Computed values

Compound, Symmetry, Theory, Result
orthorhombic Cs2CuBr2Cl2, "Cmce, no. 64", r2SCAN+rVV10, enthalpy of formation -1.57 eV atom⁻¹
triclinic La2CoGa2, "P-1, no. 2", DFT-r2SCAN, logarithmic volume derivative of the magnetic moment 5.98; hydrostatic bulk modulus 51.0 GPa
monoclinic Li3PuCl7, "Cm, no. 8", r2SCAN+U, absolute local spin moment on Pu including SOC 3.68 μB; total spin magnetization with SOC 3.85 μB per formula unit
tetragonal ScRhAuZn, "I-4m2, no. 119", DFT-r2SCAN, enthalpy of formation -0.71 eV atom⁻¹
LaFe2AmO6, Pmn21, r2SCAN+U, average volume per atom 12.0 Å3/atom
monoclinic Li4MnIrO6, "C2, no. 5", r2SCAN+U, density-of-states mass of conduction electrons 6.3 mₑ; effective density of states at the conduction band edge at 300 K 3.9e+20 per cm³; energy of the next same-spin conduction band above the lowest conduction band 0.93 eV; hole mass 3.4 mₑ; effective hole mass for density of states calculations 3.1 mₑ; valence band effective density of states N_v at 300 K 1.4e+20 per cm³
monoclinic ZnTiAs2O6, "Pm, no. 6", DFT-HSE06, calculated energy gap 4.07 eV
monoclinic C4H8Cl4NOP, "P21/c, no. 14", r2SCAN+rVV10, ΔE_hull 156 meV/atom; cohesive energy E_c 3.95 eV atom⁻¹; calculated density 1.86 g/cc